Computed values

## atomic Cl adsorbed on amorphous SiO2 with 4.1 Si-CH3 per nm², coverage of 0.69 nm⁻²
RPBE-D3//r²SCAN+rVV10 results
remark: not checked against measurements; one small patch, and a learned potential made the glass; at best metastable, as a reacted form is lower in r2SCAN+rVV10
adsorption energy E_ads (negative = exothermic): -0.38 eV
adsorption energy relative to ½ Cl₂: 0.92 eV